DFT results

We ran LAK with a full core hole on r²SCAN geometries on an O atom (neighbours Zn at 1.85 Å (which has 3 O), Ga at 1.87 Å (4 O), Ga at 1.91 Å (4 O); 1.99 Å from the defect) at an O vacancy (charge +2; the missing O was bonded to 1 Ga and 2 Zn; nearest metals Zn at 1.8 Å, Ga at 1.9 Å, Zn at 2.2 Å, Ga at 3.1 Å and Zn at 3.4 Å) in amorphous gallium zinc oxide with an atomic Ga:Zn ratio of 1:2 (remark: such values missed their lab check; a learned potential made the glass; includes a lasting rearrangement of the glass) and found that its O K-edge NEXAFS onset shift referenced to the same atom without the defect is 0.19 eV and its E_centroid(with defect) − E_centroid(without defect) for the same atom's O K-edge absorption is 0.00 eV.

When a fluorine–hafnium defect pair (FO–HfAl) in theta-Al2O3 (ground-state structure at each charge state q) is calculated with DD-r²SCAN (remark: not checked against measurements), the Ω_rel for q = -1 with E_F at the valence-band maximum is 15.1 Å³ and the relaxation volume (charge state -1, electron reservoir at the CBM) is 7.8 Å³.

When one N2 molecule in amorphous SiOₓ with x = 1.75 (modelled as Si40O70) (at one cell's bottleneck, in a ring of 7 Si and 7 O atoms, centred 1.9 Å from the nearest atom of the undisturbed glass, closest contact N to O 2.51 Å) is calculated with r²SCAN+rVV10 (remark: the glass is a bond-switching model), the length of the diffusive jump over the energy barrier is 7.3 Å, the greatest start-to-end displacement of an atom of the glass matrix in the activated hop is 0.1 Å, the activation energy for that single hop out of the shallower well (coarser computational settings) is 1.42 eV and the ΔE‡ for that one hop from the deeper to the shallower site (coarser settings) is 1.48 eV.

We ran r²SCAN ΔSCF on r²SCAN+rVV10 geometries on a C atom (in CH3; bonded to 3 H, and to 2 Rh of the surface) of the adsorbed product of the step AlMe3 → AlMe2* + Me* on bare Rh(111) slab (coverage 1.01 × 10¹⁴ cm⁻²) (remark: its lab check passed, but had no case like this; the product may have lower forms) and found that its binding energy of the C 1s photoemission line (zero at the Fermi level, calibrated using one measured line) is 283.85 eV.

When an O atom (bonded to H and C, and to Hf of the surface; donating an H bond to O) of intact adsorbed hexafluoroacetylacetone (enol) on bare monoclinic HfO2(001) (coverage 0.95 per nm²) is calculated with r²SCAN on r²SCAN+rVV10 geometries (remark: the surface is metastable, as it has a lower form; at best metastable, as a reacted form is lower; a bond of the surface opens), the initial-state Bader charge of O (no core hole) is -1.21 e, the Bader atomic charge q(O) in the core-hole final state, hole charge counted is -0.74 e and the Bader electron gain ΔN of the adsorbate in response to core ionization (overestimates the transferred charge) is 0.30.

When the gas-phase reaction Ru(C2H5)Cp(CO)2 + SiH3OH → Ru(OSiH3)Cp(CO)2 + C2H6 (second reactant: a molecular model of a lone silanol, in its smallest model; surface modeled: silica) is calculated with transition-state theory with Eckart tunneling on ωB97M-V//ωB97X-D3(BJ) (remark: not checked against measurements), the log10 of the ratio of reaction rate to collision rate at 100 °C in the high-pressure limit is -26.5, the log10 of the ratio of reaction rate to collision rate at 200 °C in the high-pressure limit is -22.1, the log10 of the ratio of reaction rate to collision rate at 300 °C in the high-pressure limit is -19.2 and the log10 of the ratio of reaction rate to collision rate at 400 °C in the high-pressure limit is -17.2.

When a boron–sulfur defect pair (BSi–SSi) in diamond cubic Si (ground-state structure at each charge state q) is calculated with DD-r²SCAN, the ε(+1/0) − E_v is 0.74 eV, the pressure coefficient of ε(+1/0) − E_V is -7 meV/GPa and the pressure coefficient of the (+1/0) transition level relative to the conduction band, as depth below the CBM is -10 meV/GPa.

When substitutional Cu–V_Al pair diffusion along the Σ3 (111)[1-10] symmetric tilt grain boundary in CsCl-type IrAl is calculated with DFT-PBEsol (remark: not checked against measurements), the migration barrier along [1-10] is 1.16 eV, the migration barrier along [11-2] is 1.16 eV, the lowest activation energy for migration along the boundary minus that in the bulk is -1.39 eV and the migration barrier in the easiest direction minus the bulk's, plus the segregation energy is 1.15 eV.